Computed values

r²SCAN+rVV10 predicts that Heusler Fe2TiSn in Fm-3m has a density of 8.11 g/cm3, an energy above the convex hull of competing phases of 60 meV atom⁻¹, a crystal binding energy relative to isolated atoms of 4.70 eV/atom and a density of states at the Fermi energy of 0.56 per eV per atom.